At the HSE06 on r²SCAN+rVV10 geometries level, a free-standing (101) slab of polar orthorhombic (Pca21) Hf0.5Zr0.5O2 with 8 cation layers (polar axis c, Hf and Zr in alternate planes, with 1 × (O added as a peroxide) on each face per 37 Å² cell) (remark: not checked against measurements; includes the effect of the field from its faces' net charge; it may have no barrier to the lower form; only metastable) shows a surface excess energy per unit area relative to the parent crystal and gaseous O2 at 0 K, averaged over both sides of 1.715 J/m^2 and an energy above the monoclinic bulk (space group P21/c), with O2 referenced to the free molecule at 0 K of 559.0 meV per cation.
At the LDA on r²SCAN+rVV10 geometries level, an isolated slab with 5 metal-atom layers built from bulk Fm-3m ZrO2 in the (111) orientation (with 2 × (O replaced by NH) on each face per 45 Å² cell) (remark: not checked against measurements; the film left that phase as it relaxed, and what it became depends on the search) shows a surface excess energy per unit area, averaged over the top and bottom surfaces and referenced to the crystal and free NH3 and H2O at 0 K of 1.889 J/m^2 and a relative energy (references: monoclinic P21/c bulk, free NH3 and free H2O, 0 K) of 621.9 meV per cation.